Calculated properties

SrYCuTe2S [Cmcm, orthorhombic] by r2SCAN with spin–orbit coupling → spin-orbit-induced spin splitting in the valence band 0.00 meV, VB spin-splitting coefficient α 0.00 eV Å, conduction band spin-splitting energy 0.00 meV, linear spin-splitting coefficient of the conduction band 0.00 eV Å
C8H7ClO2S [P21/c, monoclinic] by r2SCAN with spin–orbit coupling → spin-orbit-induced spin splitting in the valence band 0.00 meV, VB spin-splitting coefficient α 0.00 eV Å, conduction band spin-splitting energy 0.00 meV, linear spin-splitting coefficient of the conduction band 0.00 eV Å
Fr4Ca3Cl10 (francium calcium chloride) [I4/mmm, tetragonal] by r2SCAN with spin–orbit coupling → spin-orbit-induced spin splitting in the valence band 0.00 meV, VB spin-splitting coefficient α 0.00 eV Å, conduction band spin-splitting energy 0.00 meV, linear spin-splitting coefficient of the conduction band 0.00 eV Å
CsTlSnSe2 (cesium thallium tin selenide) [C2/m, monoclinic] by r2SCAN with spin–orbit coupling → spin-orbit-induced spin splitting in the valence band 0.00 meV, VB spin-splitting coefficient α 0.00 eV Å, conduction band spin-splitting energy 0.00 meV, linear spin-splitting coefficient of the conduction band 0.00 eV Å
C6H18I2N2 [P21/c, monoclinic] by r2SCAN with spin–orbit coupling → spin-orbit-induced spin splitting in the valence band 0.00 meV, VB spin-splitting coefficient α 0.00 eV Å, conduction band spin-splitting energy 0.00 meV, linear spin-splitting coefficient of the conduction band 0.00 eV Å
C4H2KN5O6 [P21/c, monoclinic] by r2SCAN with spin–orbit coupling → spin-orbit-induced spin splitting in the valence band 0.00 meV, VB spin-splitting coefficient α 0.00 eV Å, conduction band spin-splitting energy 0.00 meV, linear spin-splitting coefficient of the conduction band 0.00 eV Å
Rb2Cu2ThTe4 (rubidium copper thorium telluride) [C2/m, monoclinic] by r2SCAN with spin–orbit coupling → spin-orbit-induced spin splitting in the valence band 0.00 meV, VB spin-splitting coefficient α 0.00 eV Å, conduction band spin-splitting energy 0.00 meV, linear spin-splitting coefficient of the conduction band 0.00 eV Å
Ca2AgSbO6 [P21/m, monoclinic] by r2SCAN with spin–orbit coupling → spin-orbit-induced spin splitting in the valence band 0.00 meV, VB spin-splitting coefficient α 0.00 eV Å, conduction band spin-splitting energy 0.00 meV, linear spin-splitting coefficient of the conduction band 0.00 eV Å
C4H14Br2N2O [C2/c] by r2SCAN with spin–orbit coupling → spin-orbit-induced spin splitting in the valence band 0.00 meV, VB spin-splitting coefficient α 0.00 eV Å, conduction band spin-splitting energy 0.00 meV, linear spin-splitting coefficient of the conduction band 0.00 eV Å
YRhTeO6 [P-31c] by r2SCAN with spin–orbit coupling → spin-orbit-induced spin splitting in the valence band 0.00 meV, VB spin-splitting coefficient α 0.00 eV Å, conduction band spin-splitting energy 0.00 meV, linear spin-splitting coefficient of the conduction band 0.00 eV Å
orthorhombic CaCl2 [Pnnm, orthorhombic] by r2SCAN with spin–orbit coupling → spin-orbit-induced spin splitting in the valence band 0.00 meV, VB spin-splitting coefficient α 0.00 eV Å, conduction band spin-splitting energy 0.00 meV, linear spin-splitting coefficient of the conduction band 0.00 eV Å
RbSnBrF2 [P21/m] by r2SCAN with spin–orbit coupling → spin-orbit-induced spin splitting in the valence band 0.00 meV, VB spin-splitting coefficient α 0.00 eV Å, conduction band spin-splitting energy 0.00 meV, linear spin-splitting coefficient of the conduction band 0.00 eV Å
KAg3O2 (potassium silver oxide) [Ibam, orthorhombic] by r2SCAN with spin–orbit coupling → spin-orbit-induced spin splitting in the valence band 0.00 meV, VB spin-splitting coefficient α 0.00 eV Å, conduction band spin-splitting energy 0.00 meV, linear spin-splitting coefficient of the conduction band 0.00 eV Å
IrP3O9 [Cc, monoclinic] by r2SCAN with spin–orbit coupling → spin-orbit-induced spin splitting in the valence band 5 meV, conduction band spin-splitting energy 12 meV, linear spin-splitting coefficient of the conduction band 0.15 eV Å
C18H16FNO2 [P21, monoclinic] by r2SCAN with spin–orbit coupling → spin-orbit-induced spin splitting in the valence band 0.00 meV, conduction band spin-splitting energy 0.00 meV
Ti2CoIrSb2 (titanium cobalt iridium antimonide) [Pm, monoclinic] by r2SCAN with spin–orbit coupling → spin-orbit-induced spin splitting in the valence band 0.00 meV, conduction band spin-splitting energy 6 meV, linear spin-splitting coefficient of the conduction band 0.11 eV Å
CaSO3 [P21/m, monoclinic] by r2SCAN with spin–orbit coupling → spin-orbit-induced spin splitting in the valence band 0.00 meV, VB spin-splitting coefficient α 0.00 eV Å, conduction band spin-splitting energy 0.00 meV, linear spin-splitting coefficient of the conduction band 0.00 eV Å
NH4CsF2 [Pnma, orthorhombic] by r2SCAN with spin–orbit coupling → spin-orbit-induced spin splitting in the valence band 0.00 meV, VB spin-splitting coefficient α 0.00 eV Å, conduction band spin-splitting energy 0.00 meV, linear spin-splitting coefficient of the conduction band 0.00 eV Å
Sn4SiTe6 [Cc, monoclinic] by r2SCAN with spin–orbit coupling → spin-orbit-induced spin splitting in the valence band 77 meV, conduction band spin-splitting energy 100 meV
C4H4CaO6 [C2/c, monoclinic] by r2SCAN with spin–orbit coupling → spin-orbit-induced spin splitting in the valence band 0.00 meV, VB spin-splitting coefficient α 0.00 eV Å, conduction band spin-splitting energy 0.00 meV, linear spin-splitting coefficient of the conduction band 0.00 eV Å
PbCH5SBr3 [Pm] by r2SCAN with spin–orbit coupling → spin-orbit-induced spin splitting in the valence band 3 meV, VB spin-splitting coefficient α 0.26 eV Å, spin-orbit split-off energy of the conduction band 1.68 eV, conduction band spin-splitting energy 74 meV, linear spin-splitting coefficient of the conduction band 1.2 eV Å
C16H18BrNO2 [P21, monoclinic] by r2SCAN with spin–orbit coupling → spin-orbit-induced spin splitting in the valence band 1 meV, conduction band spin-splitting energy 0.00 meV
BaPb2P2 (barium lead phosphide) [R-3m, rhombohedral] by r2SCAN with spin–orbit coupling → spin-orbit-induced spin splitting in the valence band 0.00 meV, VB spin-splitting coefficient α 0.00 eV Å, conduction band spin-splitting energy 0.00 meV, linear spin-splitting coefficient of the conduction band 0.00 eV Å
CsGaBP2O8(OH) [P21/c, monoclinic] by r2SCAN with spin–orbit coupling → spin-orbit-induced spin splitting in the valence band 0.00 meV, VB spin-splitting coefficient α 0.00 eV Å, conduction band spin-splitting energy 0.00 meV, linear spin-splitting coefficient of the conduction band 0.00 eV Å
TlNBr [P21/c] by r2SCAN with spin–orbit coupling → spin-orbit-induced spin splitting in the valence band 0.00 meV, VB spin-splitting coefficient α 0.00 eV Å, conduction band spin-splitting energy 0.00 meV, linear spin-splitting coefficient of the conduction band 0.00 eV Å
NaBiCd2O4 (sodium bismuth cadmium oxide) [I-4m2, tetragonal] by r2SCAN with spin–orbit coupling → spin-orbit-induced spin splitting in the valence band 0.00 meV, conduction band spin-splitting energy 11 meV, linear spin-splitting coefficient of the conduction band 0.26 eV Å
Tl3SbBr6 [P42/m] by r2SCAN with spin–orbit coupling → spin-orbit-induced spin splitting in the valence band 0.00 meV, VB spin-splitting coefficient α 0.00 eV Å, conduction band spin-splitting energy 0.00 meV, linear spin-splitting coefficient of the conduction band 0.00 eV Å
K2AgPS4 [P-1] by r2SCAN with spin–orbit coupling → spin-orbit-induced spin splitting in the valence band 0.00 meV, VB spin-splitting coefficient α 0.00 eV Å, conduction band spin-splitting energy 0.00 meV, linear spin-splitting coefficient of the conduction band 0.00 eV Å
Ca2SnTe3 [Immm] by r2SCAN with spin–orbit coupling → spin-orbit-induced spin splitting in the valence band 0.00 meV, VB spin-splitting coefficient α 0.00 eV Å, conduction band spin-splitting energy 0.00 meV, linear spin-splitting coefficient of the conduction band 0.00 eV Å
Rb2USe2S2 [Immm, orthorhombic] by r2SCAN with spin–orbit coupling → spin-orbit-induced spin splitting in the valence band 0.00 meV, VB spin-splitting coefficient α 0.00 eV Å, conduction band spin-splitting energy 0.00 meV, linear spin-splitting coefficient of the conduction band 0.00 eV Å
ZrHI3 [Ima2, orthorhombic] by r2SCAN with spin–orbit coupling → spin-orbit-induced spin splitting in the valence band 160 meV, VB spin-splitting coefficient α 0.99 eV Å, conduction band spin-splitting energy 4 meV
Sr2LaPaO6 [P21/c] by r2SCAN with spin–orbit coupling → spin-orbit-induced spin splitting in the valence band 0.00 meV, VB spin-splitting coefficient α 0.00 eV Å, conduction band spin-splitting energy 0.00 meV, linear spin-splitting coefficient of the conduction band 0.00 eV Å